First-principles data

orthorhombic HfZrSi2 (Pmn2_1, #31) / r²SCAN / calculated band gap: 0.00 eV
2H-WTe2 (P6_3/mmc, #194), atomically thin sheet, 2L / HSEsol / ionization potential: 5.06 eV
trigonal CaAlAs (P3m1, #156) / PBEsol / lowest optical phonon at the zone centre (negative if imaginary): 152.5 cm⁻¹
hexagonal Ca3Ag3P2As (10-10) surface (P-62m, #189), 12.1 Å thick layer / PET-MAD-S 1.6 (machine-learned potential) / surface energy: 1.05 J/m2
monoclinic Co2Ni3Si10 (C2/m, #12), Pt-for-Ni substitution (site 2 of 2), 1/6 substitution / SevenNet-l3i5 (machine-learned potential) / substitution energy: -0.09 eV
hcp Ag (P63/mmc), (0001) surface, 4.7 Å film / r²SCAN / mean distance to the nearest neighbour: 2.904 Å / distance between the film's outermost nuclei: 2.395 Å / shortest distance between two atoms: 2.904 Å
V2HfSi (Fm-3m) / PBE (remark: doubtful) / density of states within about 0.2 eV of the Fermi level: 0.923 states/eV per atom / mean Fermi velocity: 1.948 10⁵ m/s
rhombohedral BiSbSe3 (R3m, #160), atomically thin sheet, layer number N = 1 / PBE+D3(BJ) / cleavage energy: 0.41 J/m2
rhombohedral BiFeO3, neutral Bi vacancy, 30 atoms per supercell, pure elements as reference / AM05 (remark: doubtful: it includes the strain energy of another functional's geometry) / formation energy: 3.68 eV
CdI2, Tl-for-Cd substitution in a sheet, 1/12 substitution / PBE / lattice constant a: 4.351 Å / height between the outermost atoms: 3.568 Å / mean distance from the doped site to its 6 nearest neighbours: 3.220 Å / change in area per atom: 1.097 %
trigonal TiSiC2 (11-20) surface (P3m1, #156), 6.5 Å thick layer / RPBE / ionization potential: 4.11 eV
orthorhombic TbLaTe6 (Amm2, #38) / PBE+D3(BJ) (remark: not the ground state) / magnetic moment: 0.75 μB/atom
monoclinic AlGa5P6 (010) surface (Cm, #8), 5.8 Å thick layer / revPBE+D3(BJ) (remark: doubtful: it includes the strain energy of another functional's geometry) / surface energy: 1.16 J/m2
Mg3ZnO4 (Pm-3m) / PET-OMat-S (machine-learned potential) / shear modulus (Hill average): 102.5 GPa / Young's modulus (Hill average): 250.7 GPa / energy of mixing from MgO and ZnO in the Fm-3m structure: -5.332 meV/atom / Poisson's ratio (Hill average): 0.223 / longitudinal speed of sound in a polycrystal: 8.187 km/s / transverse speed of sound in a polycrystal: 4.888 km/s
orthorhombic W2Mo (110) surface (Cmme, #67), 3.8 Å thick layer / LDA / work function: 4.49 eV
RuNi2Si6 (P-3m1), (10-10) surface, 6.7 Å film / PBEsol / surface energy: 1.63 J/m2